Simulation summary

[r²SCAN] BiZr2 [I4/mmm]: bare intraband plasma frequency ħω_p = 3.62 eV, minimum unscreened plasma energy over polarizations = 2.45 eV, energy of the lowest-lying plasmon = 16.91 eV, plasmonic FOM (−Re ε/Im ε) at 633 nm = 0.07, total solar absorptance of an opaque surface = 47 %, daylight transmission at 10 nm thickness = 33 %
[r2SCAN+rVV10] GdRb2S4Sc [P-3m1]: effective mass of electrons = 0.87 m_0
[r²SCAN] Pt2AuGa [P4/mmm]: G = 47.6 GPa, Young's modulus = 132 GPa, Poisson coefficient = 0.39, D_calc = 17.6 g/cc, modulus of hydrostatic compression = 199 GPa, universal anisotropy = 0.32
[r²SCAN] Ag2BaPt [R3m]: imaginary part of the dielectric constant due to interband transitions at 0.5 eV = 33, imaginary part of the dielectric constant due to interband transitions at 0.75 eV = 24, imaginary part of the dielectric constant due to interband transitions at 1 eV = 12, imaginary part of the dielectric constant due to interband transitions at 1.25 eV = 9.4, imaginary part of the dielectric constant due to interband transitions at 1.5 eV = 8.5, imaginary part of the dielectric constant due to interband transitions at 2 eV = 7.9
[r²SCAN] GeRuTe [P21/c]: minimum germanium–ruthenium bond distance d_min = 2.47 angstrom, minimum ruthenium–tellurium bond distance d_min = 2.61 angstrom
[r²SCAN] Ca2LiScSe4 [P2/m]: electron effective mass m_n* (density of states) = 0.90 m_0, effective DOS N_c (T = 300 K) = 2.2e+19 cm⁻³, spacing of the two lowest CBs = 1.14 eV, hole effective mass m_p* = 0.77 m_0, hole density-of-states effective mass = 1.1 m_0, effective DOS N_v (T = 300 K) = 2.7e+19 cm⁻³
[r2SCAN+rVV10] Br4Pb3S [P21/m]: Br 4p-band center vs. VBM (occupied states) = -2.27 eV
[r²SCAN] AgSc2Si3 [Fmmm]: ε_1 at 633 nm = 3.5, imaginary relative permittivity (2nk) at 633 nm = 22
[r²SCAN] NbRh [Pmma] (remark: metallic, and in good metals electrons carry most of the heat): B/G ratio = 3.39, compressional wave velocity = 5.61 km/s, shear sound velocity = 2.58 km/s, mean sound speed = 2.91 km/s, characteristic Debye temperature Θ = 346 K, minimum lattice thermal conductivity κ_min = 0.96 W/m-K
[r²SCAN] Ca2Pd6Sb [C2/m]: volume per atom = 19.1 Å³/atom
[r2SCAN+rVV10] F2FeN2 [C2/m]: C46 = 1.8 GPa
[r2SCAN+rVV10 shifted to the HSE06 gap] Cl6K2NaSc [P21/c]: zero-frequency electronic refractive index = 1.67, ε_∞ = 2.80, refractive index at 589 nm = 1.70, Δn (long-wavelength limit) = 0.003, birefringence at a wavelength of 589 nm = 0.004, constringence = 38
[r²SCAN] EuO7Si2Zn2 [Cmcm]: mean Bader effective charge Q_B of Eu = 1.69 e, mean Bader effective charge Q_B of Zn = 1.36 e, mean Bader effective charge Q_B of Si = 3.31 e, mean Bader effective charge Q_B of O = -1.57 e
[r²SCAN] F6GaInSr [P312]: number of electrons in occupied 5s states per In atom = 1.9, In 5s-band center vs. VBM (occupied states) = -0.98 eV, number of electrons in occupied 5p states per In atom = 0.3, In 5p-band center vs. VBM (occupied states) = -3.92 eV, number of electrons in occupied 4s states per Ga atom = 0.4, Ga 4s-band center vs. VBM (occupied states) = -7.00 eV
[r2SCAN+rVV10] Y6Si2Te3Se [C2/m]: G = 44.4 GPa, Young's modulus = 110 GPa, Poisson coefficient = 0.24, D_calc = 5.42 g/cc, modulus of hydrostatic compression = 69.9 GPa, universal anisotropy = 0.88
[HSE06] Bi2Br7Rb [P-1]: calculated band gap = 3.70 eV
[HSE06] AsFeORa [P4/nmm]: calculated band gap = 0.00 eV
[r²SCAN] Co5Ga6Ir [Cmmm]: total spin moment M_spin with spin–orbit coupling (SOC) = 0.22 μB per formula unit
[r²SCAN] FGeLaZn [P4/nmm]: Bader volume averaged over La sites = 20.5 Å3, Bader volume averaged over Zn sites = 15.1 Å3, Bader volume averaged over Ge sites = 25.0 Å3, Bader volume averaged over F sites = 12.9 Å3
[r²SCAN] GaNi2Sc [P63/mmc]: Bader volume averaged over Sc sites = 10.6 Å3, Bader volume averaged over Ni sites = 15.5 Å3, Bader volume averaged over Ga sites = 15.5 Å3
[r²SCAN] AuIn2Ni [Imm2]: DOS(E_F) (with SOC) = 0.43 per eV per atom
[r²SCAN] CrTa [P63/mmc]: plasma frequency = 3.12 eV, root-mean-square Fermi velocity = 3.03 ×10⁵ m/s, ρ·λ = 16.5 ×10⁻¹⁶ Ω m², lowest Drude plasma frequency = 2.58 eV, maximum Drude plasma frequency = 3.35 eV, ρλ along the most favorable axis = 14.5 ×10⁻¹⁶ Ω m²
[r²SCAN] GeSTh [I4/mmm]: C_abs/V of a small sphere in water (400–700 nm) = 14 μm²/μm³, C_abs/V of a small sphere in water (700–1350 nm) = 8.8 μm²/μm³
[HSE06] Cl6CuScTl [C2]: calculated smallest valence-to-conduction band separation at the same k-point = 2.39 eV, calculated band-gap energy (incl. SOC) = 2.31 eV
[r2SCAN+rVV10 shifted to the HSE06 gap] C15H15Cl5Cu5N3S3 [Cm]: refractive index at 589 nm for light polarized at 52° to a = 1.98, n(589 nm) at 35° from c = 2.28, index of refraction for b-polarized light (589 nm) = 2.34
[r²SCAN] Sm2O2(CN2) [P-3m1]: mean Bader effective charge Q_B of Sm = 2.18 e, mean Bader effective charge Q_B of C = 1.74 e, mean Bader effective charge Q_B of O = -1.40 e, mean Bader effective charge Q_B of N = -1.65 e
[r²SCAN] CuSn3Sr [Cmcm]: imaginary part of the dielectric constant due to interband transitions at 3 eV = 13, imaginary part of the dielectric constant due to interband transitions at 5 eV = 6.7
[r²SCAN] LiS3SbSr [P21/c]: electric field gradient V_zz at Li = -0.079 ×10²¹ V/m², η_Q(Li) = 0.83, magnitude of C_Q(Li) = 0.076 MHz, highest Li NQR frequency = 0.042 MHz, electric field gradient V_zz at Sr = -3.23 ×10²¹ V/m², η_Q(Sr) = 0.59
[r²SCAN] AgHf2NZr [P4/mmm]: volume per atom = 17.3 Å³/atom
[r²SCAN] AmMgO6Si2 [C2/c]: energy above the hull (EAH) = 28 meV/atom, cohesive energy per atom = 6.09 eV atom⁻¹, D_calc = 5.96 g/cc, ΔE_f with SOC = -3.025 eV atom⁻¹
[r2SCAN+rVV10] C6H9ClN2O6S [P21]: hole eff. mass (a direction) = 1.1 m_0, hole effective mass m_h* normal to the (001) plane = 11 m_0, hole effective mass along [010] = 13 m_0
[r2SCAN+rVV10] Rb2KPaS4 [P2/m]: effective mass of electrons = 8.20 m_0